compound & case & theory & remark & result \\
\hline
third intermediate in the aqueous cleavage of the Si-O bond of Si(OH)2F-OH by water (helped by H3PO4) & 3 further explicit waters, etchant at 1 mol/L, associative path; at this point: adduct & B3LYP-D4/C-PCM & - & Si(central)–O(leaving) bond length 1.848 Å \\
aqueous Si(OSiH3)2(O⁻)-OSiH3 & starting species, no attack yet on the dash-marked bond & B3LYP-D4/C-PCM & continuum solvation is poor at so high a charge & Si(central)–O(leaving) bond length 1.660 Å \\
first transition state in the aqueous cleavage of the Si-O bond of SiF3-OGa(OH)2(H2O) (a cluster model of a silicate of Ga) by F⁻ & 3 further explicit waters, etchant at 1 mol/L, associative path; at this point: Si-F forms & B3LYP-D4/C-PCM & - & Si(central)–O(leaving) bond length 1.573 Å; modulus of the imaginary frequency ω$_i$ 86 cm-1; Si···F distance for the bond being formed 2.446 Å; ∠(incoming group···central atom–leaving group) 84 deg \\
first intermediate in the aqueous cleavage of the Si-O bond of Si(OH)3-OH by H3PO4 & no further explicit waters, etchant at 1 mol/L, associative path; at this point: adduct & B3LYP-D4/C-PCM & - & Si(central)–O(leaving) bond length 1.659 Å \\
third intermediate along the aqueous HF etching pathway of SiO$_2$, modeled as Si-O bond cleavage in the Si(OSiH$_3$)$_2$(OH)-OH cluster & 3 further explicit waters, etchant at 1 mol/L, associative path; at this point: adduct & B3LYP-D4/C-PCM & - & Si(central)–O(leaving) bond length 1.860 Å; Si-F bond length (entering group) 1.720 Å; ∠(new bond, bond to LG) 180 deg \\
the first transition state in the aqueous cleavage of the Si-O bond of Si(OSiH3)(OH)2-OSiH3 (a cluster model of SiO2) by OH⁻ & no further explicit waters, etchant at 1 mol/L, associative path; at this point: Si-O forms and H transfer & B3LYP-D4/C-PCM & - & Si(central)–O(leaving) bond length 1.666 Å; modulus of the imaginary frequency ω$_i$ 212 cm-1; Si···O distance for the bond being formed 2.389 Å; ∠(incoming group···central atom–leaving group) 172 deg \\
first transition state in the aqueous cleavage of the Si-O bond of Si(C(CH3)3)(OH)2-OSiH3 (a cluster model of a low-k film or a silane's monolayer) by HF with H3O⁺ & 3 further explicit waters, etchant at 1 mol/L, its parts already together, associative path; at this point: Si-F forms and 3 H transfers & B3LYP-D4/C-PCM & - & Si(central)–O(leaving) bond length 1.619 Å; modulus of the imaginary frequency ω$_i$ 250 cm-1; Si···F distance for the bond being formed 2.278 Å; ∠(incoming group···central atom–leaving group) 83 deg \\
intermediate in the aqueous cleavage of the Si-O bond of Si(OH)2-O in the ring Si(OH)2O(SiH2O)2 (a cluster model of strained SiO2) by H2PO4⁻ & 3 further explicit waters, etchant at 1 mol/L, associative path; at this point: adduct & B3LYP-D4/C-PCM & - & Si(central)–O(leaving) bond length 1.668 Å \\
first transition state in the aqueous cleavage of the Si-O bond of SiH(CH3)2-OSiH3 (a cluster model of a silylated oxide or low-k film) by acid hydrolysis with H3O⁺ & 3 further explicit waters, etchant at 1 mol/L, associative path; at this point: Si-O forms and 2 H transfers & B3LYP-D4/C-PCM & - & Si(central)–O(leaving) bond length 1.860 Å; modulus of the imaginary frequency ω$_i$ 300 cm-1; Si···O distance for the bond being formed 2.219 Å; ∠(incoming group···central atom–leaving group) 167 deg \\
the third transition state in the aqueous cleavage of the Si-O bond of Si(OH)2F-OSi(OH)3 (a cluster model of SiO2) by HF & 2 further explicit waters, etchant at 1 mol/L, associative path; at this point: Si-O breaks & B3LYP-D4/C-PCM & - & Si(central)–O(leaving) bond length 2.150 Å; modulus of the imaginary frequency ω$_i$ 83 cm-1 \\
second intermediate in the aqueous cleavage of the Si-O bond of Si(OH)2F-OH by H3PO4 with H3O⁺ & 3 further explicit waters, etchant at 1 mol/L, its parts already together, associative path; at this point: adduct & B3LYP-D4/C-PCM & - & Si(central)–O(leaving) bond length 1.664 Å \\
first intermediate on the reaction path for Si–O cleavage by OH⁻(aq) in SiO$_2$ modeled as the SiF$_3$-OSi(OH)$_3$ cluster & 2 further explicit waters, etchant at 1 mol/L, associative path; at this point: adduct & B3LYP-D4/C-PCM & - & Si(central)–O(leaving) bond length 1.651 Å \\
second transition state for Si–O bond cleavage by aqueous F⁻ in the SiGe cluster model Si(GeH$_3$)$_3$-OH & 3 further explicit waters, etchant at 1 mol/L, associative path; at this point: Si-O breaks and 2 H transfers & B3LYP-D4/C-PCM & - & Si(central)–O(leaving) bond length 2.546 Å; modulus of the imaginary frequency ω$_i$ 899 cm-1 \\